Computed values

r²SCAN gives Mg_Ga near the a-SiO₂/a-InGaZnO₄ interface (model 2) (at a depth of 3.9 Å in amorphous InGaZnO₄ from interface 1) (remark: one site in one model; a metastable level in HSE06; the same calculation in HSE06 missed its lab check) a transition level above valence band of amorphous InGaZnO4 (+1/0) of 0.55 eV and a transition level above valence band of amorphous InGaZnO4 (0/-1) of 0.41 eV.